formula & symmetry & case & method & result \\
\hline
hexagonal Sr$_{7}$Au$_{3}$ & No. 186 & - & Meep, on r²SCAN & wire-grid extinction ratio at 365 nm 3.2 dB; wire-grid transmittance at 365 nm 39 % \\
Cs2SnSe3 & C2/m & - & r²SCAN+rVV10 & lattice thermal conductivity in its best direction at 300 K by the Boltzmann equation in r2SCAN 0.48 W/(m K) \\
α-Sr$_{2}$VO$_{4}$ & - & - & r²SCAN+DMFT at 600 K with no U on the anions, paramagnetic, from the conductivity under 0.5 eV & plasma energy of the conductivity under 0.5 eV by DMFT 2.14 eV \\
GaSiS3 & P-31m & temperature: 300, mass of: Ga, mass: 114.8 & Boltzmann equation in r²SCAN+rVV10, with Ga's mass set to 114.8 & mean lattice thermal conductivity at 300 K by the Boltzmann equation in r2SCAN, with one element's mass changed 2.96 W/(m K); lattice thermal conductivity in its best direction at 300 K by the Boltzmann equation in r2SCAN, with one element's mass changed 3.66 W/(m K); lattice thermal conductivity in its worst direction at 300 K by the Boltzmann equation in r2SCAN, with one element's mass changed 1.58 W/(m K); ratio of the best direction's lattice thermal conductivity to the worst's at 300 K by the Boltzmann equation in r2SCAN, with one element's mass changed 2.32; mean lattice thermal conductivity with one isotope of each element at 300 K by the Boltzmann equation in r2SCAN, with one element's mass changed 2.99 W/(m K); mean width of the phonons, as a share of their frequency, at 300 K by the Boltzmann equation in r2SCAN, with one element's mass changed 4.03 % \\
tetragonal Rb$_{4}$BaF$_{5}$ & No. 87 & - & r2SCAN & calculated band gap 0.00 eV \\
(101) tetragonal BeGeP$_{2}$ surface & No. 122 & - & r2SCAN & surface energy 1.16 J/m2 \\
PbCuAsO4 & P-1 & temperature: 600, bands: hse06, doping: 19 & Boltzmann transport with scattering in proportion to the density of states (r²SCAN's bands fitted to HSE06's, with spin-orbit coupling) & Seebeck coefficient with 10¹⁹ electrons per cm³ at 600 K, with scattering in proportion to the density of states -315 μV/K; Seebeck coefficient with 10¹⁹ holes per cm³ at 600 K, with scattering in proportion to the density of states 521 μV/K \\
rhombohedral BaNi$_{2}$(AsO$_{4}$)$_{2}$ & No. 148 & - & r²SCAN+U & density 5.26 g/cm³; energy above competing phases -30 meV/atom \\
orthorhombic Ag$_{2}$GeTe$_{2}$Se & No. 44 & - & r2SCAN & shear modulus 13 GPa; Young's modulus 35 GPa \\
rhombohedral CdGaSbTe & No. 160 & gap: HSE06, wavelength: 589, thickness: 500 & r²SCAN with independent particles and HSE06's gap, where absorption reaches 1 per μm & photon energy at which absorption reaches 1 per μm 0.65 eV \\
cubic YTh$_{3}$ & No. 221 & - & PBEsol & resistivity at 300 K of a square wire 8 nm wide 44.7 μΩ cm \\
tetragonal MgCdSn$_{2}$P$_{4}$ & No. 82 & temperature: 600, bands: hse06, carriers: electrons, doping: 19 & phonons at Γ and the response to a field (r²SCAN+rVV10) & static permittivity, as AMSET was given it 11.7; polar phonon's effective energy 40 meV \\